First-principles data

At the HSE06 level, an O vacancy with added H near the interface of orthorhombic HfO2(100) on amorphous SiO2 (0.3 Å into the orthorhombic HfO2 from interface 1) (remark: one site in one model; shallow levels aren't counted; the passivant doesn't stay bonded at the defect; includes a wider rearrangement of the stack; its depth differs with its charge) shows a stable charge state (E$_{F}$ at VBM of orthorhombic HfO$_{2}$) of 3 e and a stable charge state with the Fermi level at the CBM of orthorhombic HfO$_{2}$ of -1 e.